DFT (r2SCAN) run on orthorhombic FeMnB3 (170) (Cmcm, No. 63) finished: surface energy per unit area = 2.02 J/m²
DFT (r2SCAN) run on trigonal ordered ScMg0.5Zn1.5 (11-20) (P-3m1, No. 164) finished: surface energy per unit area = 1.35 J/m²
DFT (r2SCAN) run on orthorhombic NiScP (101) (Pnma, No. 62), no spin finished: surface energy per unit area = 1.67 J/m²
DFT (r2SCAN) run on tetragonal SnPb4S5 (001) (I4/mmm, No. 139) finished: surface energy per unit area = 0.23 J/m²
DFT (r2SCAN) run on orthorhombic Al7Cu5Sr (110) (Imm2, No. 44) finished: surface energy per unit area = 1.29 J/m²
DFT (r2SCAN) run on orthorhombic CuBa2GeSi2 (010) (Fmmm, No. 69) finished: surface energy per unit area = 0.94 J/m²
DFT (r2SCAN) run on LiScO2 (I41/amd), (101) surface finished: surface energy per unit area = 1.05 J/m²
DFT (r2SCAN) run on monoclinic Zn3Se2S (13-3) (Cc, No. 9) finished: surface energy per unit area = 0.46 J/m²
r²SCAN+rVV10 run on PbCu2CdTe3S (Cm), (11-2) surface finished: surface energy per unit area = 0.45 J/m²
DFT (r2SCAN) run on orthorhombic AlCo3Fe2 (131) (Cmmm, No. 65) finished: surface energy per unit area = 2.61 J/m²
r²SCAN+rVV10 run on monoclinic ZrMgLa2O6 (100) (P21/c, No. 14) finished: surface energy per unit area = 1.52 J/m²
r²SCAN+U run on orthorhombic SnMnCaO4 (011) (Pmc21, No. 26) (remark: may be polar) finished: surface energy per unit area = 1.14 J/m²